{"compound": "FePt12Cu3", "space_group": "P4/mmm", "method": "r²SCAN", "⟨q_Bader⟩(Fe) [e]": 1.07, "⟨q_Bader⟩(Pt) [e]": -0.21, "⟨q_Bader⟩(Cu) [e]": 0.50}
{"compound": "Ba2RhPtIn4", "space_group": "Amm2", "method": "r²SCAN", "⟨q_Bader⟩(Ba) [e]": 1.21, "⟨q_Bader⟩(Rh) [e]": -1.09, "⟨q_Bader⟩(Pt) [e]": -1.39, "⟨q_Bader⟩(In) [e]": 0.01}
{"compound": "Mg2Ir3Ge", "space_group": "R-3m", "method": "r²SCAN", "⟨q_Bader⟩(Mg) [e]": 1.65, "⟨q_Bader⟩(Ir) [e]": -1.22, "⟨q_Bader⟩(Ge) [e]": 0.38}
{"compound": "Y2Cr4Ga3C3", "space_group": "C2/c", "method": "r²SCAN", "⟨q_Bader⟩(Y) [e]": 1.67, "⟨q_Bader⟩(Cr) [e]": 0.95, "⟨q_Bader⟩(Ga) [e]": -0.72, "⟨q_Bader⟩(C) [e]": -1.67}
{"compound": "Sr2AgZn3Sn4", "space_group": "P-4m2", "method": "r²SCAN", "⟨q_Bader⟩(Sr) [e]": 1.41, "⟨q_Bader⟩(Ag) [e]": -0.44, "⟨q_Bader⟩(Zn) [e]": -0.14, "⟨q_Bader⟩(Sn) [e]": -0.49}
{"compound": "Ba2As3O6Br", "space_group": "P21/m", "method": "r²SCAN", "⟨q_Bader⟩(Ba) [e]": 1.64, "⟨q_Bader⟩(As) [e]": 1.72, "⟨q_Bader⟩(O) [e]": -1.28, "⟨q_Bader⟩(Br) [e]": -0.79}
{"compound": "Rb2Sc2PaSe6", "space_group": "C2/m", "method": "r²SCAN+rVV10", "⟨q_Bader⟩(Rb) [e]": 0.81, "⟨q_Bader⟩(Sc) [e]": 1.82, "⟨q_Bader⟩(Pa) [e]": 2.11, "⟨q_Bader⟩(Se) [e]": -1.23}
{"compound": "Pu2ClF4", "space_group": "R-3m", "method": "r²SCAN+U", "⟨q_Bader⟩(Pu) [e]": 2.02, "⟨q_Bader⟩(Cl) [e]": -0.78, "⟨q_Bader⟩(F) [e]": -0.81}
{"compound": "HfPtZn2", "space_group": "Cmcm", "method": "r²SCAN", "⟨q_Bader⟩(Hf) [e]": 1.80, "⟨q_Bader⟩(Pt) [e]": -1.75, "⟨q_Bader⟩(Zn) [e]": -0.02}
{"compound": "Sr2InGa3", "space_group": "Fmmm", "method": "r²SCAN", "⟨q_Bader⟩(Sr) [e]": 1.39, "⟨q_Bader⟩(In) [e]": -0.71, "⟨q_Bader⟩(Ga) [e]": -0.69}
{"compound": "La4IrCu3", "space_group": "Pmm2", "method": "r²SCAN", "⟨q_Bader⟩(La) [e]": 1.22, "⟨q_Bader⟩(Ir) [e]": -1.76, "⟨q_Bader⟩(Cu) [e]": -1.04}
{"compound": "La2PtSi2", "space_group": "C2/m", "method": "r²SCAN", "⟨q_Bader⟩(La) [e]": 1.49, "⟨q_Bader⟩(Pt) [e]": -1.64, "⟨q_Bader⟩(Si) [e]": -0.66}
{"compound": "TiCuAs2", "space_group": "P4/nmm", "method": "r²SCAN", "⟨q_Bader⟩(Ti) [e]": 1.46, "⟨q_Bader⟩(Cu) [e]": 0.14, "⟨q_Bader⟩(As) [e]": -0.80}
{"compound": "CsScInTe3", "space_group": "P2_1/m", "method": "r²SCAN+rVV10", "⟨q_Bader⟩(Cs) [e]": 0.78, "⟨q_Bader⟩(Sc) [e]": 1.69, "⟨q_Bader⟩(In) [e]": 0.48, "⟨q_Bader⟩(Te) [e]": -0.98}
{"compound": "La12Zn5In", "space_group": "Immm", "method": "r²SCAN", "⟨q_Bader⟩(La) [e]": 0.72, "⟨q_Bader⟩(Zn) [e]": -1.35, "⟨q_Bader⟩(In) [e]": -1.88}
{"compound": "Hf2NiSi2", "space_group": "C2/m", "method": "r²SCAN", "⟨q_Bader⟩(Hf) [e]": 1.48, "⟨q_Bader⟩(Ni) [e]": -0.92, "⟨q_Bader⟩(Si) [e]": -1.02}
{"compound": "LaPt2Ge3", "space_group": "I4/mmm", "method": "r²SCAN", "⟨q_Bader⟩(La) [e]": 1.63, "⟨q_Bader⟩(Pt) [e]": -1.07, "⟨q_Bader⟩(Ge) [e]": 0.17}
{"compound": "Hf3TiSb2P2", "space_group": "P3m1", "method": "r²SCAN", "⟨q_Bader⟩(Hf) [e]": 1.63, "⟨q_Bader⟩(Ti) [e]": 1.40, "⟨q_Bader⟩(Sb) [e]": -1.23, "⟨q_Bader⟩(P) [e]": -1.91}
{"compound": "MgZr2Rh3", "space_group": "P4/mmm", "method": "r²SCAN", "⟨q_Bader⟩(Mg) [e]": 1.57, "⟨q_Bader⟩(Zr) [e]": 1.64, "⟨q_Bader⟩(Rh) [e]": -1.61}
{"compound": "Ag3AlTe3", "space_group": "P2_1/c", "method": "r²SCAN+rVV10", "⟨q_Bader⟩(Ag) [e]": 0.18, "⟨q_Bader⟩(Al) [e]": 1.98, "⟨q_Bader⟩(Te) [e]": -0.84}
{"compound": "SeI3", "space_group": "C2/m", "method": "r²SCAN+rVV10", "⟨q_Bader⟩(Se) [e]": 0.03, "⟨q_Bader⟩(I) [e]": -0.01}
{"compound": "YbAu3Ga7", "space_group": "R-3c", "method": "r²SCAN", "⟨q_Bader⟩(Yb) [e]": 1.48, "⟨q_Bader⟩(Au) [e]": -1.19, "⟨q_Bader⟩(Ga) [e]": 0.30}
{"compound": "RbAu2In2", "space_group": "C2/m", "method": "r²SCAN", "⟨q_Bader⟩(Rb) [e]": 0.75, "⟨q_Bader⟩(Au) [e]": -0.76, "⟨q_Bader⟩(In) [e]": 0.39}
{"compound": "Na2SnSe3", "space_group": "C2/m", "method": "r²SCAN+rVV10", "⟨q_Bader⟩(Na) [e]": 0.85, "⟨q_Bader⟩(Sn) [e]": 1.42, "⟨q_Bader⟩(Se) [e]": -1.04}